Computed values

When initially bare Ag(111), after adsorbing 10.4 F per nm² (0.86 nm² cell) is calculated with r2SCAN+rVV10 (remark: a rebuilt layer, which a real surface needn't reach; from a provisional projection), the average ICOHP of the intact Ag–Ag back bonds before surface modification, for a lifted surface Ag that binds 4 added F is -0.67 eV and the avg. ICOHP, intact back bonds to Ag (modified surface, lifted surface Ag bonded to 4 added F) is -0.17 eV.